Computed values

When WMnPd6 in P4/mmm, #123 is calculated with r²SCAN, the elastic shear modulus is 89.7 GPa, the E is 233 GPa, the ν is 0.30, the crystal density is 12.2 g cm⁻³, the bulk modulus B is 194 GPa and the universal anisotropic index is 0.43.